[HSE06] CaO8P2Rb3 [C2/m, no. 12]: largest magnitude of the magnetisation integrated over one O-centred atomic sphere = 0.29 μB